Crystal  Symmetry  Method  Volume [Å3/atom]
rhombohedral F6RbRu  R-3m, #166  PBEsol  17